Simulation summary

With HSE06 on r2SCAN geometries, we obtain for an O atom (bonded to 2 In and 1 Ga; 3.15 Å from the defect) at interstitial H (charge -1; as a hydroxyl; nearest metals Ga at 2.5 Å, Ga at 2.6 Å, Ga at 2.6 Å, In at 2.8 Å and In at 2.8 Å) in amorphous In-Ga-Zn-O (In:Ga:Zn = 3:2:1) (remark: such values missed their lab check; a learned potential made the glass; it may ionize in a larger cell; metals trap two of the electrons, and in HSE06 such forms are almost never as stable as charge +1; includes a lasting rearrangement of the glass) a NQCC C_Q for ¹⁷O of 5.30 MHz.
Calculations on the vacancy–silicon complex (V_Ga–Si_Ga) in zinc blende gallium monophosphide (space group No. 216) (charge +1, spin 3/2, about Cs symmetry, nucleus: P with 4 Ga at 2.36 to 2.37 Å, 3.79 Å from the atom with the most spin, mean of 2 alike) with DD-PBE0 on HSE06 geometries (remark: the ground state is unsure; the isotropic part lacks core polarization) yield an A_iso(³¹P) of 10.3 MHz and a b(³¹P) (A∥ = a + 2b) of 6.89 MHz.
Calculations on the reaction AlH(hfac)* → Al(hfac)* + H* on Ir(111) (hfac: hexafluoroacetylacetonate) with optB88-vdW//rev-vdW-DF2 (remark: the same calculation in rev-vdW-DF2 missed its lab check; a bond is so stretched that an adsorbate may be little more than its pieces; no saddle was found on the path) yield a barrier along the proposed path, relative to the adsorbed reactant of 0.15 eV.
With PBE0-D3(BJ)/SMD//B3LYP-D4 with no outer waters and a literature proton hydration energy, we obtain for the loss of H⁺ from [Pt(C2H7NO)(H2O)2]²⁺ to form [Pt(C2H6NO)(H2O)2]⁺ in aqueous solution (ligand, in any protonation state: ethanolamine) (remark: the same calculation in ωB97M-V/SMD missed its lab check; the method's mean absolute error on like measurements is 4.1 log units) an acid ionization constant (pK_a) at 25 °C of 0.0.
With PBE0-D3(BJ)//ωB97X-D3(BJ), we obtain for the gas-phase ligand exchange Mo((CH3)3CN)2(N(CH3)2)2 + SiH(CH3)3 → MoH((CH3)3CN)2(N(CH3)2) + Si(CH3)3(N(CH3)2) (remark: not checked against measurements) an enthalpy barrier at 298 K with respect to the free reactants on the singlet potential energy surface of 56.6 kJ/mol.
Calculations on a slab model of the tetragonal HfO2 (001) surface (P42/nmc, free-standing, 2 cation layers) (indexing cell 3.6 Å × 3.6 Å × 5.2 Å, H2O uptake of 2 per 25 Å² per side) with HSE06 on r2SCAN+rVV10 geometries (remark: not checked against measurements; it may have no barrier to the lower form; sensitive to the arrangement of H; only metastable; the k-mesh can miss a band edge) yield an IP (surface with the higher vacuum level) of 6.34 eV, an ionization energy (IE) on the side with the lower vacuum energy of 5.83 eV, an electron affinity referenced to the higher of the slab's two vacuum levels of 1.17 eV and an electron affinity of the surface with the lower vacuum level of 0.65 eV.
With r2SCAN+rVV10, we obtain for iron cluster (n = 3) on a bare NiAl(110) substrate (energetically best arrangement flat on the substrate) a minimum Fe-Fe interatomic distance in the cluster of 2.41 angstrom, a d_min to surface Ni of 2.32 angstrom, a sum of the Bader charges of the cluster atoms of -0.17 e, a m_s of the cluster (Hirshfeld, net) of 9.7 μ_B and a cluster adhesion energy referenced to the unrelaxed gas-phase cluster in its supported shape (positive means bound) of 7.15 eV.
With r2SCAN+rVV10, we obtain for a shorted MIM capacitor with a wurtzite Al0.67Sc0.33N(0001) dielectric and Al(111) electrodes (8 cation planes thick, ordered alloy with zigzag chains of the rarer cation, fcc Al strained to fit the film, abrupt single-domain model, polarized from bottom to top, with one N vacancy in the layer of cation plane 6 from the bottom, one per 55 Å², neutral cell) (remark: not checked against measurements; an electrode reconstructed) a nearest Sc-to-vacancy distance (relaxed) of 2.09 angstrom, a nearest N-to-vacancy distance (relaxed) of 2.94 angstrom and a nearest Al-to-vacancy distance (relaxed) of 1.90 angstrom.
Calculations on the reaction O-H* + ZnEt2 → O-ZnEt* + C2H6 (first ligand exchange) on amorphous Al2O3 with 7.2×10¹⁴ OH/cm² (slab model with a 1.11 nm² lateral cell) with HSE06-D3(BJ)//r2SCAN+rVV10 (remark: not checked against measurements; one patch of a glass that a learned potential made) yield a pre-reaction adsorption energy, negative when bound of -1.14 eV, a reaction energy ΔE, separated reactants → separated products of -1.99 eV, an energy of reaction from isolated reactants to isolated products, at the best site identified of -2.12 eV, a pre-desorption reaction energy, from separated reactants to adsorbed products of -2.35 eV and an E_des of the gaseous product of 0.37 eV.
With r2SCAN, we obtain for an O atom (bonded to 3 Ga and 1 Zn; to 2 Ga and 1 Zn without the defect; 3.62 Å from the defect) at interstitial H (charge -1; as a hydroxyl; nearest metals Ga at 2.5 Å, Zn at 2.5 Å, Ga at 2.5 Å, Ga at 2.7 Å and Ga at 2.8 Å) in amorphous gallium zinc oxide with an atomic Ga:Zn ratio of 2:1 (remark: such values missed their lab check; a learned potential made the glass; metals trap two of the electrons; the sign means little, as η is near 1) a NQCC C_Q for ¹⁷O of 3.86 MHz and a η (EFG) of 0.92.
Calculations on the reaction MoOCl4* → MoOCl3* + Cl* on Si-terminated Mo3Si(110) precovered with 17.7 Mo per nm² (1.35 nm² cell) with harmonic transition-state theory on optB88-vdW//rev-vdW-DF2 (remark: the same calculation in rev-vdW-DF2 missed its lab check on clean surfaces' barriers; may be too fast, as any rise to the separated fragments isn't counted) yield a log10 of the reaction probability per incident gas molecule at 300 °C of 0.0.
With r2SCAN, we obtain for diffusion of interstitial nickel in Ta5N6 (space group No. 193) a Bader charge on Ni in the most stable configuration of 0.49 e, a m_Ni, lowest-energy state of 0 μ_B, a defect-induced volume change upon relaxation, lowest-energy state of 5.2 Å3 and a d_min(Ni-N) in the lowest-energy configuration of 1.90 angstrom.